Computed values

Mg4Co7Ge (P-3m1) | r2SCAN | crystal density: 5.97 g/cm^3 | cohesive energy: 3.69 eV/atom | electronic DOS g(E$_{F}$): 0.585 per eV per atom
ZnRe$_{6}$Mo$_{2}$W$_{3}$Hf$_{6}$ (C2) | r2SCAN | ΔE vs. competing phases: 39 meV/atom | cohesive energy: 6.96 eV/atom | electronic DOS g(E$_{F}$): 0.66 per eV per atom
PtAgAu4 (Cmcm) | r²SCAN+rVV10 | total magnetic moment per atom: 0.00 μ_B/atom
V$_{2}$O$_{5}$ (Ama2) | r2SCAN | total magnetic moment per atom: 0.00 μ_B/atom